Calculated properties

[r2SCAN+U] La2CoTi3O10 (I-4m2): hole effective mass in the ab plane = 6.4 m_0
[r2SCAN+U] NiPtRhO6 (No. 163): maximum ρλ over the transport axes = 48.7 ×10⁻¹⁶ Ω m², spin polarization of the current = -100 %
[r2SCAN+rVV10 shifted to the HSE06 gap] CsRb2MgCl5 (Immm): energy at which direct absorption first reaches 1 per micrometre = 6.29 eV, calculated absorption edge offset above Eg = 0.20 eV, energy at which direct absorption first reaches 10 per micrometre = 7.10 eV, direct optical absorption coefficient α at λ = 589 nm = 0.00 per μm, ideal solar conversion efficiency of a 0.5 micron thick PV cell without phonon-assisted absorption = 0.0 %
[r2SCAN+U shifted to the HSE06 gap] NiCrO4·H2O (No. 15): 589 nm refractive index for polarization 7° off the c-axis = 2.11, n (E ∥ b, λ = 589 nm) = 2.20, n(589 nm) nearly ⊥ bc = 2.30